Calculated properties

We ran r2SCAN+rVV10 on a shorted capacitor of polar (Pca21) Hf0.5Zr0.5O2 (111) between Ir(111) electrodes (6 cation planes thick, ordered alloy, fcc Ir strained to fit the film, abrupt single-domain model, polarization counted from cubic fluorite, with 1 O added for each outermost cation at its top interface, polarized toward the top interface, at the interface that the polarization points toward) (remark: not checked against measurements) and found that its areal density of contacts from the film's Zr to the electrode's Ir is 11.0 per nm², its shortest length of contacts from the film's Zr to the electrode's Ir is 3.57 Å and its mean length of contacts from the film's Zr to the electrode's Ir is 3.64 Å.